First-principles data

orthorhombic MgMnF₄ (Cmmm, No. 65), temperature: 300 by r2SCAN+U -> four-phonon contribution to the total scattering rate of heat-carrying phonons at room temperature (BTE, r2SCAN+U) 12.7 %, r2SCAN+U BTE phonon MFP at 50% thermal conductivity accumulation at room temperature 15.9 nm
orthorhombic Li₂BeGeS₄ (Pna2₁, No. 33) by r2SCAN meta-GGA -> bulk modulus K 50 GPa
MgCu2Sn (P63/mmc), (10-11) surface by r2SCAN meta-GGA -> surface energy 0.8 J m-2
cubic K₁₂Al₂O₅ (F4̄3m, No. 216) by r2SCAN meta-GGA -> formation energy per atom -1.3 eV/atom
SbB3N3 (P-3) by HSE06 hybrid DFT -> computed Eg^dir 1.43 eV
TiW3O8 (P3m1) by r2SCAN+U -> formation energy per atom -2.2 eV/atom
monoclinic KNi₂Ir₃S₈ (C2/m, No. 12) by DFT-LDA -> magnetization M 0.0 Bohr magnetons per atom
monoclinic Li₃Hf₂Zr₂Ni₄In₃Pb (Cm, No. 8), temperature: 300, bands: hse06, carriers: electrons, doping: 19 by derived from AMSET without the carriers' screening of phonons (r2SCAN's bands fitted to HSE06's, with spin-orbit coupling), and from the phonons' Boltzmann equation (r2SCAN) -> peak n-type ZT at room temperature with the calculated lattice thermal conductivity 0.25
BaRu4P12 (Im-3) by r2SCAN, from the Fermi surface -> ⟨ωp⟩ 1.73 eV
orthorhombic MgRhIrS₄ (Imma, No. 74) by HSE06 hybrid DFT -> computed energy gap 1.6 eV
rhombohedral HfSn₃S₆ (R3m, No. 160) by r2SCAN+rVV10 -> second-largest principal plasma energy ħω_p as a fraction of the largest 1, solar absorptance of a flat surface 68 %, luminous transmittance in daylight (200 nm film) 2 %, plasmonic quality factor −ε1/ε2 at 555 nm 0.00, reflectance at 555 nm 24 %, ΔR between polarizations at 555 nm 11 points
trigonal Li₅B₄ (P3̄m1, No. 164) by r2SCAN meta-GGA -> formation energy per atom -0.2 eV/atom
orthorhombic PbSn₂TeSe₂ (Pnma, No. 62), temperature: 600, bands: hse06, carriers: electrons, doping: 19 by AMSET without the carriers' screening of phonons (r2SCAN's bands fitted to HSE06's, with spin-orbit coupling) -> inverse electron lifetime due to polar phonons in the impurity-free crystal at 600 K 119.6 per ps, thermoelectric power from AMSET for 10¹⁹ electrons/cm³ at 600 K -391 μV/K
trigonal lithium monophosphide (P3₂21, No. 154) by r2SCAN+D4 -> magnetization M 0.0 Bohr magnetons per atom
MnTi2O5 (Cmcm) by r2SCAN+U -> lowest zone-centre optical mode frequency 107 cm-1
rhombohedral Sc₂Se₂S (R3̄m, No. 166) by r2SCAN+rVV10 -> magnetization M 0.0 Bohr magnetons per atom
Sc2O2Te (P-3m1), temperature: 300 by r2SCAN meta-GGA (remark: without scattering by electrons) -> lattice thermal conductivity along the most conductive direction at room temperature (BTE, r2SCAN) 8.95 W/(m K), isotropic average of the lattice thermal conductivity tensor at room temperature without isotopic disorder (phonon Boltzmann equation, r2SCAN meta-GGA) 8.37 W/(m K), BTE-calculated LTC along the a axis at room temperature using r2SCAN 8.95 W/(m K), r2SCAN lattice thermal conductivity κL in the b direction at room temperature from the phonon Boltzmann equation 8.95 W/(m K), lattice thermal conductivity κL in the c direction at room temperature from the phonon BTE with the r2SCAN functional 6.80 W/(m K)
(102)-oriented tetragonal LiThSb₂ surface (P4/nmm, No. 129) by r2SCAN+rVV10 -> work function φ 3.4 eV
hexagonal Hf₃Sn (P6₃/mmc, No. 194) by r2SCAN, from the Fermi surface -> ⟨ωp⟩ 3.19 eV
(110)-oriented tetragonal Zr₂AsSe surface (P4/mmm, No. 123) by r2SCAN meta-GGA (remark: perhaps lowered by a distortion) -> surface energy 0.5 J m-2
rock salt zirconium monoarsenide by r2SCAN+rVV10, from the optical spectrum -> ωp,intra 6.17 eV
Ge3SiS8 (I-4), (101) surface by r2SCAN+rVV10 (remark: may be polar) -> surface energy 0.6 J m-2
(011̄1)-oriented alpha-Zr₂N₂S surface by r2SCAN meta-GGA -> surface energy 1.1 J m-2
monoclinic CaThNb₂O₈ (C2, No. 5) by r2SCAN, at 300 K with vibrations -> mean atomic volume at room temperature (r²SCAN, lattice vibrations included) 13.23 Å³/atom